Calculated properties

According to HSE06, KNiFeF6 (space group P312) has a largest sphere-integrated Fe moment magnitude of 4.13 μB and a largest sphere-integrated Ni moment magnitude of 1.76 μB. According to HSE06, Ca2MnO6Sb (space group P-1, triclinic) has a largest sphere-integrated Mn moment magnitude of 3.34 μB. According to HSE06, ClFeMoO4 (space group P4/nmm, tetragonal) has a largest sphere-integrated Fe moment magnitude of 3.96 μB and a largest sphere-integrated Cl moment magnitude of 0.14 μB. At the HSE06 level, F6LaRb2 (space group P-62m, hexagonal) shows a largest sphere-integrated F moment magnitude of 0.23 μB.